With rev-vdW-DF2, we obtain for the reaction CH3N(CH2)NH2* → CH3NCH2* + NH2* on Mo(110) a N–N distance at the transition state (breaking bond) of 1.81 Å, a magnitude of the imaginary frequency at the transition state in the rigid-slab approximation of 559 cm^-1, a transition-state net Bader charge of the adsorbate of -0.67 e and a ZPE difference between transition state and initial state of -0.10 eV. Calculations on aqueous-phase Ge-O bond scission by HCl in the SiGe oxide model cluster Ge(OH)3-OSiH3 (with 3 extra water molecules treated explicitly, 1 mol L⁻¹ preassembled etchant, via an associative pathway) with PBE0-D3(BJ)/SMD//B3LYP-D4 (remark: this method missed its lab check) yield an activation free energy at 25 °C (largest rise from the reactants or any earlier minimum) of 35.5 kJ/mol and a decadic logarithm of the Eyring–Polanyi rate per bond in s⁻¹ at 25 °C with the pre-formed etchant complex at 1 mol dm⁻³ of 6.6. With r²SCAN+rVV10, we obtain for boron- and lutetium-codoped wurtzite AlN, with 16.7% and 16.7% of cation sites occupied, respectively (fully relaxed Al32B8Lu8N48 supercell, one special quasi-random structure) (remark: this method missed its lab check) a high-frequency dielectric constant perpendicular to the c axis of 4.87 and an ε∞ parallel to c of 4.99. Calculations on an In atom (with a share of the trapped electrons; neighbours O at 2.12, 2.17, 2.26 and 2.37 Å; nearest metal In at 2.77 Å; 2.68 Å from the defect) at interstitial H (charge -1; as a hydroxyl; nearest metals Ga at 2.3 Å, Ga at 2.5 Å, In at 2.7 Å, Ga at 2.9 Å and In at 3.1 Å) in In-Ga-O in the amorphous phase (In:Ga at. ratio 1:2) with r²SCAN (remark: a learned potential made the glass; metals trap two of the electrons, and in HSE06 such forms are almost never as stable as charge +1) yield an increase in s-electron count within the atomic sphere relative to the same atom without the defect of 0.12. Calculations on an O atom (bonded to 3 In and 1 Zn; 3.28 Å from the defect) at an O vacancy holding one H (charge +1; as H on metal; the missing O was bonded to 3 In; nearest metals In at 2.0 Å, In at 2.1 Å, In at 2.2 Å, In at 3.2 Å and Ga at 3.6 Å) in a-InGaZnO (In:Ga:Zn = 3:1:1) with LAK on r²SCAN geometries (remark: such values missed their lab check; a learned potential made the glass) yield an oxygen-17 quadrupolar coupling C_Q of 3.28 MHz. Calculations on a Zn atom (neighbours O at 1.90, 1.98 and 2.06 Å; H at 1.62 Å; nearest metal Zn at 2.77 Å; 1.62 Å from the defect) at an O vacancy holding two H (charge 0; as two H on metals; the missing O was bonded to 2 In and 2 Zn; nearest metals In at 1.9 Å, In at 2.2 Å, Zn at 2.3 Å, Zn at 2.3 Å and Ga at 3.4 Å) in InGaZnO4 in a low-density amorphous state at 5.24 g/cm³ with LAK ΔSCF on r²SCAN geometries (remark: not checked against measurements; a learned potential made the glass) yield a Zn 2p core-level shift (CLS) from the mean Zn binding energy in the pristine film of -0.12 eV. With r²SCAN+rVV10, we obtain for MoO2Cl2 adsorbed on a full inhibitor layer of ethanol (bound by EtOH + OH* → C2H5O* + H2O; 3.4 per nm²) on amorphous SiO2 with 4.1 OH/nm² (slab cell with a surface area of 1.45 nm²) (remark: one patch of a glass that a learned potential made; the slab has a lower form) a shortest distance from the molecule's Mo to an inhibitor's O of 3.42 Å, a height of the precursor Mo atom above the topmost heavy atom of the undisturbed layer of -0.3 Å and a Bader charge of the adsorbate of 0.00 e. Calculations on an O atom (bonded to 1 In and 3 Zn; 3.23 Å from the defect) at an O vacancy holding one H (charge -1; as H on metal; the missing O was bonded to 2 In and 2 Zn; nearest metals In at 1.3 Å, In at 1.7 Å, In at 2.8 Å, Zn at 3.8 Å and Ga at 3.8 Å) in a-InGaZnO (In:Ga:Zn = 3:1:2) with LAK on r²SCAN geometries (remark: such values missed their lab check; a learned potential made the glass; metals trap two of the electrons, and in HSE06 such forms are almost never as stable as charge +1) yield an oxygen-17 quadrupolar coupling C_Q of -2.46 MHz. With HSE06 on r²SCAN geometries, we obtain for an O atom (bonded to 2 In and 2 Ga; 2.69 Å from the defect) at an O vacancy (charge 0; the missing O was bonded to 1 In and 3 Ga; nearest metals Ga at 1.3 Å, In at 2.2 Å, Ga at 2.4 Å, Ga at 3.0 Å and In at 3.5 Å) in In-Ga-O in the amorphous phase (In:Ga at. ratio 1:5) (remark: such values missed their lab check; a learned potential made the glass) an oxygen-17 quadrupolar coupling C_Q of -3.73 MHz. With PBE0-D3(BJ)//ωB97X-D3(BJ), we obtain for the gas-phase ion-pair formation e⁻ + GaMe3(NHMe2) → GaMe2(NHMe2)⁺ + CH3⁻ + e⁻ (remark: not checked against measurements) an Eth (thermochemical, 0 K) of 8.05 eV. Calculations on the reaction CH2CH* + O* → C2H2* + OH* on Rh(111) with r²SCAN+rVV10//rev-vdW-DF2 (remark: the same calculation in rev-vdW-DF2 missed its lab check; a lower path, on which other bonds change too, may exist; the slab's lower magnetic state isn't used) yield an Ea relative to separately adsorbed reactants of 1.24 eV. With HSE06, we obtain for Ta on Si's site in 4H-SiC (space group P63mc) (on the 2a site with 4 C neighbours at a mean 1.88 Å) (remark: a lower state may be missing) a ZPL (h⁺ capture at q = 0) of 2.51 eV, a lattice relaxation energy for hole capture by the 0 charge state of 0.40 eV, a mean energy of the phonons coupled to hole capture by a centre of charge 0 of 83 meV, a lower-bound Huang-Rhys factor for capture of a hole by the defect with charge 0 of 4.8, a classical hole capture barrier (q = 0) of 2.82 eV and an emission maximum assuming radiative hole capture by a center of charge 0 of 2.11 eV.